La-Pt-Cu compound La3Pt2Cu (Cmcm), element: Pt by r²SCAN, with a core hole → site-averaged platinum 4f7/2 XPS binding energy calculated with a core hole 71.88 eV, span of 4f7/2 XPS binding energies over all platinum sites 0.00 eV